Calculated properties

Formula  Space group  Theory  Remark  Formation enthalpy [eV/atom]
stannite-type Cu2HgSiTe4  -  OFR2  doubtful: it includes the strain energy of another functional's geometry  -0.12
InAl2As2Sb  Cm, monoclinic  DFT (r2SCAN)  -  -0.40
Na2PbGeS4  I-42m  PET-OMat-S (machine-learned potential)  -  -0.74
HfZr5As8  I-4, tetragonal  DFT (r2SCAN)  -  -1.05